Computed values

Within DFT-LDA, AuPdPtZr in #47 is found to have a ΔHf of -0.66 eV atom⁻¹.
Within r2SCAN meta-GGA, SnSi₅ in #36 is found to have a cell volume per atom of 23.7 A^3/atom.